1. vacuum-separated ZrO₂ (110) slab containing 6 cation planes and constructed from the tetragonal structure (space group P42/nmc), Miller indices refer to a 3.6 × 3.6 × 5.2 Å cell, 2 O per 26 Å² cell on each surface replaced by 2 F each: r²SCAN+rVV10 (remark: not checked against measurements; it may have no barrier to the lower form; only metastable) bulk-referenced out-of-plane strain between cation planes 1 and 2 (labeled from the higher-vacuum-level side) 5.3 %, bulk-referenced out-of-plane strain between cation planes 2 and 3 (labeled from the higher-vacuum-level side) -1.8 %, bulk-referenced out-of-plane strain between cation planes 3 and 4 (labeled from the higher-vacuum-level side) 1.3 %, bulk-referenced out-of-plane strain between cation planes 4 and 5 (labeled from the higher-vacuum-level side) -2.5 %, bulk-referenced out-of-plane strain between cation planes 5 and 6 (labeled from the higher-vacuum-level side) 8.3 %
2. vacuum-separated HfO₂ (001) slab containing 12 cation planes and constructed from the tetragonal structure (space group P42/nmc), indexed with a = 3.6 Å, b = 3.6 Å, c = 5.2 Å, no adsorbates: r²SCAN+rVV10 (remark: this method missed its lab check) surface relaxation of the metal-layer spacing d_1,2 compared with the bulk crystal (first layer outermost, mean of both surfaces) 2.5 %, surface relaxation of the metal-layer spacing d_2,3 compared with the bulk crystal (first layer outermost, mean of both surfaces) 0.7 %, surface relaxation of the metal-layer spacing d_3,4 compared with the bulk crystal (first layer outermost, mean of both surfaces) 0.4 %, surface relaxation of the metal-layer spacing d_4,5 compared with the bulk crystal (first layer outermost, mean of both surfaces) 0.2 %, surface relaxation of the metal-layer spacing d_5,6 compared with the bulk crystal (first layer outermost, mean of both surfaces) 0.1 %, surface relaxation of the metal-layer spacing d_6,7 compared with the bulk crystal (first layer outermost, mean of both surfaces) 0.1 %
3. freestanding (101)-oriented nonpolar Pbcn Hf₀.₅Zr₀.₅O₂ thin film with a thickness of 8 cation layers, indices defined for lattice constants 4.9, 5.7, 5.2 Å, hafnium and zirconium occupying alternate planes, nothing adsorbed: r²SCAN+rVV10 (remark: this method missed its lab check; it may have no barrier to the lower form; only metastable) bulk-referenced out-of-plane strain between cation planes 1 and 2 (labeled from the higher-vacuum-level side) -33.5 %, bulk-referenced out-of-plane strain between cation planes 2 and 3 (labeled from the higher-vacuum-level side) 19.1 %, bulk-referenced out-of-plane strain between cation planes 3 and 4 (labeled from the higher-vacuum-level side) -10.9 %, bulk-referenced out-of-plane strain between cation planes 4 and 5 (labeled from the higher-vacuum-level side) 8.2 %, bulk-referenced out-of-plane strain between cation planes 5 and 6 (labeled from the higher-vacuum-level side) -9.2 %, bulk-referenced out-of-plane strain between cation planes 6 and 7 (labeled from the higher-vacuum-level side) 20.2 %